With PET-OMat-S (machine-learned potential), we obtain for the Ba(Sr) defect in SrCa2YPt [P2/m] (site fraction 1/6) a substitution energy of 0.0 eV.
Calculations on the Li(Al) defect in CsCl-type RhAl (site fraction 1/16) with optB88-vdW (remark: doubtful: it includes the strain energy of another functional's geometry) yield a substitution energy of 0.3 eV.
With r2SCAN+D3(BJ), we obtain for Br substituting for Se in Hf2TiS4Se2 [P-3m1] (1 in 8) a substitution energy of -0.2 eV.
With r²SCAN, we obtain for the Al(In) defect (next to 4 As) in In2Ga5P2As5 [P1] (site fraction 1/4) a substitution energy of -0.6 eV.
With HSE, we obtain for the Fe(Co) defect (11-fold site) in CaCo6As4 [P-6m2] (site fraction 1/18) (remark: doubtful: it includes the strain energy of another functional's geometry) a substitution energy of -8.1 eV.
With HSE, we obtain for the Mo(Hf) defect in cotunnite HfO2 [Pnma] (site fraction 1/8) a substitution energy of 6.0 eV.
Calculations on the Zn(Co) defect (site 1 of 3) in TiRu2IrCo4 [C2/m] (site fraction 1/16) with GGA-PBEsol yield a substitution energy of 0.2 eV.
With GGA-PBEsol, we obtain for the Bi(Sn) defect in CdSn2Te3 [I4/mmm] (site fraction 1/10) a substitution energy of 0.3 eV.
With r2SCAN+SOC, we obtain for the Ta(Zr) defect in Zr2Pd9Al [P4/mmm] (site fraction 1/4) (remark: doubtful: it includes the strain energy of another functional's geometry) a substitution energy of 1.4 eV.
Calculations on F substituting for S (site 2 of 3) in Hf3Ta2S3Se7 [P3m1] (1 in 9) with HSE06+D3(BJ) (remark: doubtful: it includes the strain energy of another functional's geometry) yield a substitution energy of -1.2 eV.
With r²SCAN, we obtain for the In(Sc) defect (site 1 of 2) in Sc3SiS2 [C2/m] (site fraction 1/15) a substitution energy of 3.5 eV.
With GGA-PBEsol, we obtain for the Se(B) defect in KB6 [Pm-3m] (site fraction 1/24) a substitution energy of -0.1 eV.
Calculations on the Ag(Co) defect (14-fold site) in RuCo2Ni2Al5 [Cm] (site fraction 1/6) with PET-OMat-S (machine-learned potential) yield a substitution energy of 1.4 eV.
Calculations on the La(Ba) defect in Ba3Cr2S6 [R-3c] (site fraction 1/12) with r²SCAN (remark: not the ground state) yield a substitution energy of -0.6 eV.
Calculations on the Se(Cu) defect in SrCu2O2 [Fddd] (site fraction 1/12) with HSE (remark: doubtful: it includes the strain energy of another functional's geometry) yield a substitution energy of 1.4 eV.
With r²SCAN, we obtain for the Nb(Si) defect (site 1 of 2) in 4H-SiC [P63mc] (site fraction 1/16) a substitution energy of 3.4 eV.
With GGA-PBEsol, we obtain for the Sr(Rb) defect in RbAgC2 [P4/mmm] (site fraction 1/8) a substitution energy of -0.7 eV.
With MACE-MPA-0 (machine-learned potential), we obtain for the Sn(Ge) defect (site 1 of 2) in SrMgRh2Ge2 [P4mm] (site fraction 1/8) a substitution energy of 0.4 eV.
Calculations on the Hf(Sc) defect (site 3 of 3) in ScInN2 [P1] (site fraction 1/6) with MACE-MPA-0 (machine-learned potential) yield a substitution energy of 0.0 eV.
Calculations on the N(O) defect (site 3 of 4) in Bi2Fe4O9 [Pbam] (site fraction 1/18) with r²SCAN (remark: not the ground state) yield a substitution energy of 4.1 eV.
With optB88-vdW, we obtain for the Ga(Sn) defect in Ag5InSn [P4/mmm] (site fraction 1/4) (remark: doubtful: it includes the strain energy of another functional's geometry) a substitution energy of -0.1 eV.
Calculations on the Mg(Al) defect in Mn2AlB2 MAB phase (site fraction 1/5) with GGA-PBEsol yield a substitution energy of 1.0 eV.
Calculations on the Cu(Pt) defect in Ru2PtGa4 [I4/mmm] (site fraction 1/4) with MACE-MPA-0 (machine-learned potential) yield a substitution energy of 1.1 eV.
Calculations on Al substituting for Ga (site 3 of 3) in Sr2Ga3 [C2/c] (1 in 18) with MACE-MPA-0 (machine-learned potential) yield a substitution energy of 0.5 eV.
With MACE-MPA-0 (machine-learned potential), we obtain for the C(B) defect in tetragonal Fe2B [I4/mcm] (site fraction 1/8) a substitution energy of 1.8 eV.
Calculations on Sr substituting for Ca (8-fold site) in Ca3Ir2Si4 [C2/m] (1 in 9) with LDA (remark: doubtful: it includes the strain energy of another functional's geometry) yield a substitution energy of 0.0 eV.
Calculations on Se substituting for P in Cs3BP2 [C2/c] (1 in 8) with HSE (remark: doubtful: it includes the strain energy of another functional's geometry) yield a substitution energy of 0.3 eV.
Calculations on the Ga(Be) defect in Be2Cl3I [Cm] (site fraction 1/12) with r2SCAN+rVV10 yield a substitution energy of 2.3 eV.
With PET-OMat-S (machine-learned potential), we obtain for the Cl(Te) defect (site 2 of 2) in LaY2In3Te6 [C2/m] (site fraction 1/18) a substitution energy of -0.9 eV.
With MACE-MPA-0 (machine-learned potential), we obtain for the Fe(Pt) defect in PtIn6 [P4/mmm] (site fraction 1/4) a substitution energy of 2.1 eV.
With AM05, we obtain for Pb substituting for Si in FeSi [Pm-3m] (1 in 16) (remark: doubtful: it includes the strain energy of another functional's geometry) a substitution energy of 5.4 eV.
Calculations on Ge substituting for Pb (next to 2 S and 4 Se) in Pb5SSe4 [I4/m] (1 in 15) with BEEF-vdW (remark: doubtful: it includes the strain energy of another functional's geometry) yield a substitution energy of 0.9 eV.